DFT results

tetragonal perovskite BaTiO₃, Y substituting for Ti (Y_{Ti}) by HSE06 (remark: the perfect host is probably unstable at 0 K; the host's gap is unsure; not checked against measurements) => transition level above valence band (0/-1) 0.30 eV, transition level below conduction band (0/-1) 3.07 eV
MgAl₂O₄ spinel, In substituting for Mg (In_{Mg}) by HSE06 (remark: the host's gap may be too narrow; this method missed its lab check) => transition level above valence band (+1/0) 5.86 eV, transition level below conduction band (+1/0) 1.32 eV, transition level above valence band (0/-1) 6.45 eV, transition level below conduction band (0/-1) 0.74 eV
MgO [Fm-3m], P on O's site, net spin 2 μB at charge +1 and 1 μB at charge 0 by HISS (remark: this method missed its lab check) => transition level above valence band (+1/0) 2.70 eV, transition level below conduction band (+1/0) 5.11 eV
β-Ga2O3 [C2/m], Cl on O's site next to N on O's site, in its lowest form at each charge by r2SCAN (remark: the pair may not be bound; its two charges lie on unlike sites or axes; not checked against measurements) => transition level above valence band (+2/+1) 0.23 eV, pressure coefficient of the transition level's height above the valence band (+2/+1) -16 meV/GPa, pressure coefficient of the transition level's depth below the conduction band (+2/+1) 61 meV/GPa
ferroelectric LiNbO₃, P at an interstitial site (Pᵢ) by r²SCAN with HSE06 band edges (remark: a lower state may be missing; an unsure finite-size correction; the host's gap is unsure) => transition level above valence band (+5/+3) 2.89 eV, transition level below conduction band (+5/+3) 2.14 eV
Cl on S's site beside Cl on S's site across the layer in free-standing monolayer 2H-MoS2 by r²SCAN+rVV10 (remark: such values missed their lab check) => transition level above valence band (0/-1) 2.06 eV, transition level below conduction band (0/-1) -0.29 eV, transition level relative to the vacuum level (0/-1) -4.10 eV
ScAl₇N₈ [Cm], Ba substituting for Sc (Ba_{Sc}), ordered alloy by DD-RSH-CAM (remark: this method missed its lab check) => transition level above valence band (+2/+1) 1.29 eV, transition level below conduction band (+2/+1) 4.72 eV, transition level above valence band (+1/0) 1.88 eV, transition level below conduction band (+1/0) 4.13 eV, transition level above valence band (0/-1) 2.51 eV, transition level below conduction band (0/-1) 3.50 eV
α-quartz SiO2 [P3221], Nb on Si's site by G0W0 from r²SCAN + r²SCAN relaxation energies (remark: less sure for a partly filled d or f shell; the host's gap may be too narrow; not converged with the cell's size; not checked against measurements) => transition level above valence band (+1/0) 5.69 eV